hybrid DFT (HSE06) run on diamond (C), Mg–O complex (Mg_C–O_C), charge -1, spin 1/2, about Cs symmetry, nucleus: C with 4 C at 1.53 to 1.55 Å, 2.32 Å from the atom with the most spin, mean of 2 alike finished: ¹³C hyperfine A-tensor eigenvalue closest to zero = 39.0 MHz, ¹³C hyperfine principal value A2 (intermediate in magnitude) = 39.3 MHz, principal ¹³C hyperfine coupling constant of largest magnitude = 53.9 MHz, core polarisation term of the ¹³C isotropic HFCC = -4.11 MHz